DFT results

YLa4Mg3 (space group P4/mmm) by r²SCAN => calculated energy gap 0.00 eV
InTlAg2S4 (space group I-4) by HSE06 => calculated energy gap 0.99 eV